Simulation summary

| Formula | Symmetry | Case | Theory | Remark | Result |
|---|---|---|---|---|---|
| monoclinic HfO2(001) on amorphous SiO2 | - | Hf atom (bonded to 6 O at 2.02 to 2.24 Å; 2.1 Å from the defect's centre; 4.0 Å into the monoclinic HfO2 from the interface) at an O vacancy (charge -1; spin moment 1 μB; 2.5 Å into the monoclinic HfO2 from the interface) in a stack | PBEsol ΔSCF on HSE06 geometries | atoms' shifts narrowly missed their lab check; one small model of the interface; the mean of any spin-split line; includes a move of the unpaired electrons, which photoemission may not show; the frozen core made Hf's shifts 21% too large in test molecules | core-level Hf 4f binding-energy shift (relative to the same atom without the defect) -1.35 eV |
| hydroxylated β-Ga2O3(010) at a terminal OH coverage of 5.8 nm⁻² and a bridging OH coverage of 5.8 nm⁻² | - | adsorbed product of the step OH* + EtOH → OEt* + H2O, surface concentration Γ = 0.73 nm⁻² | r2SCAN on r2SCAN+rVV10 geometries | the product may have lower forms | shift of the vacuum level by the adsorbate (relative to the adsorbate-free surface) -0.15 eV |
| HfO2 | Pca2_1 | complex of Sr on the Hf site and Sr on the Hf site, net charge 0, spin quantum number 1, approx. C1 local symmetry | PBEsol on HSE06 geometries | the electron may be partly the host's own | net spin on all the Hf atoms -0.03 electrons; net spin on all the O atoms 2.00 electrons; net spin on all the Sr atoms 0.03 electrons |
| bare anatase TiO2(101) | - | C atom (in C4H12HfN2; bonded to 3 H and N; one of 4 alike) of the adsorbed product of the step Hf(NMe2)3* → Hf(NMe2)2* + NMe2* (earlier: Hf(NMe2)4 dissociates at its bond to NMe2), coverage 0.86 per nm² | PBEsol ΔSCF on r2SCAN+rVV10 geometries | its lab check passed, but had no case like this; the product may have lower forms | core-level C 1s binding energy (from the vacuum level of the adsorbate-free surface, calibrated to one measured line) 290.50 eV |